SevenNet-0+D3(BJ) (machine-learned potential) run on In₄SiGe₃O₁₄ in R-3m (remark: doubtful: the cell and its end members may not have kept one structure) finished: mixing enthalpy with respect to Fd-3m In₂Ge₂O₇ and Fd-3m In₂Si₂O₇ = 0.874 meV atom⁻¹